Q: What does DFT-r2SCAN give for the (0001) facet of CaCu₂Al (P6₃/mmc, no. 194)?
A: The surface energy σ is 0.93 J/m².

Task: estimate the DFT-HSE06 result for Cs2WO3(TeO3) (Pnma).
Answer: mean atomic volume 20.7 A^3/atom

Task: estimate the r2SCAN+rVV10 result for MoFeSi (F4̄3m, no. 216).
Answer: K0 240 GPa

Q: What does DFT-r2SCAN give for the (112) facet of Li₂Ti₃Pd₂AuIn₂Al (I4̄m2, no. 119)?
A: The electron work function is 3.23 eV.

Q: What does DFT-r2SCAN give for LiMgTa₂S₄Cl (P6̄c2, no. 188)?
A: The heat of formation is -1.50 eV atom⁻¹.

Q: What does DFT-r2SCAN give for the (012) facet of PbP (Pmma, no. 51)?
A: The surface energy σ is 0.27 J/m².

Task: estimate the phonons alone in r2SCAN, at 300 K result for Sc2AlZr2N5 (C2/m) (spin-orbit: if heavy).
Answer: ρph(300 K) from r2SCAN with any SOC correction 19.49 μΩ·cm and r2SCAN electron mean free path at 300 K, including any spin-orbit correction 7.5 nm

Q: What does r2SCAN+rVV10 give for the (011̄4) facet of BiMgZnAlTe₂ (P3m1, no. 156)?
A: The surface energy σ is 0.48 J/m².

Q: What does DFT-r2SCAN give for Zr3Ti2Pt3 (P63/mcm)?
A: The maximum local magnetic moment is 0.34 μ_B, the μ0M is 0.00 T, the absolute DOS spin polarization at EF is 0.00 % and the energy gain of the FM state over the most stable alternative spin configuration is -14 meV per magnetic atom.

Q: What does r2SCANh give for AlVO₄ (C2/m, no. 12)?
A: The heat of formation is -2.86 eV atom⁻¹.

Q: What does DFT-r2SCAN give for Li2Ba3Zr(PO4)4 (P3)?
A: The calculated density is 3.99 g/cc, the energy above the convex hull of competing phases is 17 meV per atom and the cohesive energy of the solid is 5.83 eV atom⁻¹.

Q: What does r2SCAN+U give for Sr₆Ni₅O₁₅ (P321, no. 150) (remark: the magnetic order is undecided)?
A: The net magnetic moment μ is 0.08 Bohr magnetons per atom.

Q: What does DFT-r2SCAN give for Li2Ba3Fe4As6 (C2/m)?
A: The K0 is 50 GPa.

Task: estimate the DFT-r2SCAN result for Sc₂TcNi (P4/mmm, no. 123).
Answer: shear modulus μ 35 GPa and E-modulus 95 GPa

Q: What does HSEsol give for NaThAgAs₂ (P3̄m1, no. 164)?
A: The calculated direct gap Eg^dir is 1.83 eV, the calculated energy gap including spin-orbit interaction is 1.28 eV, the calculated density is 7.15 g/cc and the energy above the convex hull of competing phases is 52 meV per atom.

Q: What does r2SCAN+rVV10 give for BiSiSe₂ (R3̄m, no. 166)?
A: The heat of formation is -0.15 eV atom⁻¹.